PBE0-D3(BJ) predicts that the gas-phase reaction SbCl3(CO) → SbCl3 + CO (remark: a ligand is only loosely held) has an interatomic distance from antimony to the carbon atom of the leaving ligand in the reactant of 3.302 Å, a total Wiberg-Mayer bond order to the dissociating ligand of 0.05, a sum of Bader atomic charges over the leaving ligand in the reactant of 0.01 e and an electronic dissociation energy to frozen fragments of 13 kJ/mol.
PBE0-D3(BJ) gives the gas-phase reaction SbH2(iBu) → SbH2 + iBu an interatomic distance from antimony to the carbon atom of the leaving ligand in the reactant of 2.173 Å, a total Wiberg-Mayer bond order to the dissociating ligand of 0.95, a relaxed force constant of the breaking bond of 194 N/m, a sum of Bader atomic charges over the leaving ligand in the reactant of -0.30 e and an electronic dissociation energy to frozen fragments of 268 kJ/mol.